We ran r²SCAN on Ba3EuNb2O9 (P-3m1) and found that its heat of formation is -3.19 eV per atom. We ran r²SCAN on CaPd4As3 (P4/mmm) and found that its heat of formation is -0.62 eV per atom. We ran r²SCAN on CrNi5Pd2 (I4/mmm) and found that its heat of formation is 0.05 eV per atom. When Sr2AuZn4Al3 (P-4m2) is calculated with r²SCAN, the heat of formation is -0.33 eV per atom. When Ca2Co6P5 (I4/mmm) is calculated with r²SCAN, the heat of formation is -0.74 eV per atom. We ran r2SCAN+U on BaSrCu4V4O16 (I-42d) and found that its heat of formation is -2.13 eV per atom. We ran r²SCAN on RbGa(SeO3)(SeO4) (R-3m) and found that its heat of formation is -1.30 eV per atom. We ran r2SCAN+rVV10 on Y2PtSe (R3m) and found that its heat of formation is -1.59 eV per atom. We ran r²SCAN on CaRhZn11 (C2/m) and found that its heat of formation is -0.24 eV per atom. We ran r²SCAN on MgRhPd14 (Amm2) and found that its heat of formation is -0.10 eV per atom. When Y2Rh3ZnSi4 (P-4m2) is calculated with r²SCAN, the heat of formation is -0.94 eV per atom. We ran r²SCAN on La2CuAu4Ga3 (P-4m2) and found that its heat of formation is -0.68 eV per atom. When HoMn2O5 (Pbam) is calculated with r2SCAN+U, the heat of formation is -2.70 eV per atom. We ran r²SCAN on Sr6NiCu (P-31c) and found that its heat of formation is 0.03 eV per atom. We ran r2SCAN+rVV10 on NaBaAuSnS4 (I-4) and found that its heat of formation is -1.08 eV per atom. We ran r²SCAN on La2Mn3Cu9As7 (P-6) and found that its heat of formation is -0.48 eV per atom.